First-principles data

With HSE06-D3(BJ)//r2SCAN+rVV10, we obtain for the ligand transfer F* + Sn(acac)2 → acac* + SnF(acac), which hands acac to a top Hf atom (originally bonded to 5 F and 1 O) on a-HfO2 with 6.7 F/nm² (cell area 1.19 nm²) (remark: r2SCAN+rVV10 missed its lab check on barriers; a higher saddle may lie on the way; a lower path may exist; a more strongly bound state lies off this path; one patch of a glass that a learned potential made; the saddle may be that of another motion; the surface is metastable, as it has a lower form) an overall barrier (largest rise from any state to a later one, desorption included) of 1.07 eV.
With harmonic transition-state theory on rev-vdW-DF2, we obtain for Ni(CH2CHCH2)2* → Ni(CH2CHCH2)(CH2CHCH)* + H* on Al/Ni-terminated NiAl(110) with 6.4 preadsorbed CH3 per nm² (A = 0.94 nm²) (remark: this method missed its lab check on clean surfaces' barriers; the barrier may be far too high, as the path may not begin at the reactant's lowest pose; may be too fast, as any rise to the separated fragments isn't counted) a log10 of the forward rate constant in s⁻¹ (200 °C) of 0.2, a log10 of the forward rate constant in s⁻¹ (300 °C) of 2.2, a log10 of the forward rate constant in s⁻¹ (400 °C) of 3.6 and a log10 of the reaction probability per collision from the gas (300 °C, if the layer doesn't block it) of -9.4.
Calculations on Si_2O≡Si dangling bond near the Si(001)/HfO2 interface (0.4 Å into the Si from interface 1, the upper (001) face of Si against HfO2, total charge 0, reaction: Si-H + H2O → Si-OH + H2) with HSE06 (remark: one path at one site in one model; not checked against measurements) yield an energy of the transition state relative to the neutral passivated site alone and H2O in the gas of 1.59 eV and an energy of the final state relative to the neutral passivated site alone and H2O in the gas of -0.47 eV.
Calculations on the etch step (*O)3SiCl + H2O(g) → (*O)2SiCl(OH) + *OH (H2O breaking the Si-O back bond) on (101)-oriented α-cristobalite SiO2 with 4.9 single surface silanol groups per square nanometer (in-plane cell area of 1.63 nm²) with transition-state theory on HSE06-D3(BJ)//r2SCAN+rVV10 with a ωB97M-V cluster correction (remark: r2SCAN+rVV10 missed its lab check on barriers; a higher saddle may lie on the way) yield a log10 of the rate constant of crossing the barrier in s⁻¹ (from the adsorbed state, 25 °C) of -18.3, a log10 of the rate constant of crossing the barrier in s⁻¹ (from the adsorbed state, 250 °C) of -5.1 and a log10 of the rate constant of crossing the barrier in s⁻¹ (from the adsorbed state, 600 °C) of 1.9.
Calculations on an O atom (bonded to 2 Ga; 2.94 Å from the defect) at interstitial H (charge +1; as a hydroxyl; nearest metals In at 2.5 Å, In at 2.6 Å, In at 2.7 Å, Ga at 2.8 Å and Ga at 2.8 Å) in amorphous In-Ga mixed oxide with a molar In-to-Ga ratio of 1:1 with r²SCAN (remark: such values missed their lab check; a learned potential made the glass; includes a lasting rearrangement of the glass) yield a quadrupole coupling C_Q of ¹⁷O of -5.57 MHz and a field-gradient asymmetry η of 0.62.
Calculations on a C atom (in C2H5; bonded to 2 H and C, and to Ge of the surface) of reacted ZnEt2 (split into C2H5ClZn (with Cl from the slab, on Cl) and C2H5 (on Ge)) on Cl-terminated Si0.5Ge0.5(100)-(2×1) (one Cl per dimer atom) (surface coverage 0.82 nm⁻²) with r2SCAN on r2SCAN+rVV10 geometries (remark: one random arrangement of the alloy; other products may be lower) yield a Bader charge of C (ground state) of -0.38 e, a Bader charge of C (with the core hole, counting its charge) of -1.18 e and an adsorbate's gain of Bader electrons with the core hole (which overstates the charge transfer) of 0.49.
With RPBE, we obtain for molybdenum at the coincidence-lattice interface of iridium (111) with the (0001) face of β-phase Si3N4 (1 solute per 1.60 nm², 25:3 surface unit cell match, twist angle 30°, Si3N4 strain 3.2% and 3.2%) (remark: the same calculation in r2SCAN missed its lab check; an idealized interface, with no sites tried inside the Si3N4; the fracture surfaces are metastable; includes a transfer of charge that parted faces wouldn't have) a Rice-Wang change in the work of separation per solute atom (negative if embrittling) (solute on the Si3N4 fracture surface) of 2.83 eV.
With rev-vdW-DF2//r2SCAN+rVV10, we obtain for the reaction ZrBr4* → Zr vacancy + ZrBr4(g) at a top Zr atom (originally bonded to 6 F) on amorphous ZrF4 (1.39 nm² cell) (remark: not checked against measurements; a state may be metastable; one site of one small amorphous model) a desorption energy of the etch product of 0.60 eV.